Calculations on a Hg atom occupying a Ga lattice site in GaN (0 charge state, S = 1/2, symmetry close to Cs) with PBEsol on HSE06 geometries yield a summed spin population Σρ(Ga) of 0.01 electrons, a summed spin population Σρ(Hg) of 0.07 electrons and a summed spin population Σρ(N) of 0.92 electrons.